{"compound": "beta-TeO₃", "system": "-0.8% uniaxial strain parallel to [0001]", "method": "r2SCAN+D3(BJ)", "strain energy Es [meV atom⁻¹]": 0.532, "longitudinal stress in uniaxial tension (+) or compression (−) [GPa]": -1.773}
{"compound": "Ag₃Cu", "space_group": "Pm3̄m", "method": "WC", "density of states within about 0.2 eV of the Fermi energy [states/eV per atom]": 0.261, "polycrystalline shear modulus in the Voigt-Reuss-Hill approximation [GPa]": 40.34, "Young's modulus (Voigt–Reuss–Hill average) [GPa]": 109.7, "elastic stiffness c11 [GPa]": 155.3, "elastic stiffness c12 [GPa]": 117.5, "elastic stiffness c44 [GPa]": 66.58}
{"compound": "CsRbLi2Br3Cl", "space_group": "Amm2", "method": "rSCAN", "remark": "doubtful: it includes the strain energy of another functional's geometry", "ΔH_mix relative to CsRbLi₂Br₄ (Amm2) and CsRbLi₂Cl₄ (Amm2) [meV atom⁻¹]": 9.656}
{"compound": "Sc2AsPSe8", "space_group": "P1", "system": "on the lattice of Au2AsPSe8", "method": "PET-MAD-S 1.6+D3(BJ) (machine-learned potential)", "lowest q = 0 optical phonon frequency ν_opt (minus sign if imaginary) [cm-1]": 22.53}
{"compound": "MgCa₂N₂", "space_group": "C2/m", "system": "biaxially strained by -0.5% in the (001) plane", "method": "PBEsol", "strain energy Es [meV atom⁻¹]": 0.415, "avg. in-plane stress (+ = tension) [GPa]": -0.790}
{"compound": "In₃Ir₂Zr₃", "space_group": "P6̄2m", "method": "LDA", "calculated band gap [eV]": 0.0}
{"compound": "bromellite (BeO)", "system": "+2% (101̄0) biaxial strain, out-of-plane dimension fixed", "method": "PET-OMAD-S+D3(BJ) (machine-learned potential)", "strain energy Es [meV atom⁻¹]": 8.855, "avg. in-plane stress (+ = tension) [GPa]": 9.977}
{"compound": "Lu₄S₄TeSe", "space_group": "C2/m", "method": "r2SCAN+SOC", "calculated band gap [eV]": 2.0}